Calculated properties

Sn4SSeTe2 (space group P2/m) by PBE -> lowest optical phonon at the zone centre (negative if imaginary) -62.66 cm⁻¹
GeSi2 (space group P-3m1), +2.4% uniaxial strain along [1-100], other dimensions held by PBEsol -> lowest optical phonon at the zone centre (negative if imaginary) 69.27 cm⁻¹
WC-type NbN (space group P-6m2), +3.6% shear strain between [1-100] and [11-20] by PET-OMat-S (machine-learned potential) -> lowest optical phonon at the zone centre (negative if imaginary) 510.5 cm⁻¹
Sr2HfNbO6 (space group P4/mmm) by SevenNet-0 (machine-learned potential) -> lowest optical phonon at the zone centre (negative if imaginary) 43.47 cm⁻¹
GeBi2Te4 (space group R-3m) by r²SCAN+rVV10 -> lowest optical phonon at the zone centre (negative if imaginary) 29.68 cm⁻¹
Ti2GeO6 (space group C2) by MACE-MPA-0 (machine-learned potential) -> lowest optical phonon at the zone centre (negative if imaginary) 74.48 cm⁻¹
theta-Al2O3 (space group C2/m), -0.5% strain applied along the [010] axis by PET-OMAD-S (machine-learned potential) -> lowest optical phonon at the zone centre (negative if imaginary) 191.7 cm⁻¹
SnGeSeTe (space group Pmm2), +1.5% biaxial strain in the (001) plane, other dimensions held by PET-MAD-S 1.6 (machine-learned potential) -> lowest optical phonon at the zone centre (negative if imaginary) -55.34 cm⁻¹
hexagonal BN, -0.8% strain applied along the [1-100] axis by GFN1-xTB (tight binding) -> lowest optical phonon at the zone centre (negative if imaginary) 18.38 cm⁻¹
SiGe (space group P6_3/mmc) by GFN1-xTB (tight binding) -> lowest optical phonon at the zone centre (negative if imaginary) 50.01 cm⁻¹
KNbO3 (space group Amm2) by PBE (remark: doubtful) -> lowest optical phonon at the zone centre (negative if imaginary) 31.15 cm⁻¹
W2Mo2S5Se3 (space group P3m1), +3.6% biaxial strain parallel to (0001) by rVV10 -> lowest optical phonon at the zone centre (negative if imaginary) 15.83 cm⁻¹